First-principles data

| Crystal | Space group | Functional | Computed band gap [eV] |
|---|---|---|---|
| MnNiRhIn | F-43m, no. 216 | r²SCAN | 0.00 |
| YPdPt2 | P4/mmm, no. 123 | r²SCAN | 0.00 |
| ordered LiInTe1.5S0.5 | C2, no. 5 | HSE06 | 2.28 |
| Ba3Mn2PuO9 | P-3m1 | HSE06 | 0.00 |
| HfIrPtZn | I-4m2, no. 119 | r²SCAN | 0.00 |
| AgSc(SeO4)2 | C2/m | HSE06 | 3.97 |
| MgGeF6·6H2O | P21/c | HSE06 | 7.22 |
| K2CeCu2S4 | C2/m, no. 12 | HSE06 | 1.30 |
| Na2GeO3 | Cmc21 | HSE06 | 4.92 |
| AcTcO4Br | C2/m, no. 12 | HSE06 | 1.88 |
| C15H11FO | P-1, no. 2 | HSE06 | 3.13 |
| Rb3SrMg2F9 | P-3m1, no. 164 | HSE06 | 8.93 |